reactant complex of the gas-phase protolysis WH2Cp2 + CH3C(O)OH → WH2(CH3C(O)O)Cp + CpH, S = 0 by ωB97X-D3(BJ) => H–C distance (bond formed in the reaction) 2.73 Å, H-C MBO (bond formed on reaction) 0.00